{"formula": "MgO", "case": "V_Mg-Sc_Mg, in its lowest form at each charge", "xc": "DD-r2SCAN", "remark": "the supercell may bias an open shell's anisotropy; not checked against measurements", "lowest principal value of the elastic dipole (positive if it expands the crystal) (charge +1, Fermi level at the valence band top) [eV]": 5.4, "middle principal value of the elastic dipole (positive if it expands the crystal) (charge +1, Fermi level at the valence band top) [eV]": 7.6, "highest principal value of the elastic dipole (positive if it expands the crystal) (charge +1, Fermi level at the valence band top) [eV]": 8.5}